hydroxylated monoclinic HfO2(-111), with 2.3 terminal OH, 2.3 bridging OH and 2.3 H2O per nm², etch step *Hf + *OH + HF(g) → *Hf-F + H2O(g) (HF turning OH into H2O), 1.31 nm² cell
functional: r²SCAN+rVV10
Hf-F distance at the transition state (a bond that the reaction forms): 3.04 Å
O-H distance at the transition state (a bond that the reaction forms): 1.37 Å
F-H distance at the transition state (a bond that the reaction breaks): 1.03 Å
O-Hf distance at the transition state (a bond that the reaction breaks): 2.15 Å
lower bound on the transition state's imaginary frequency: 57 cm-1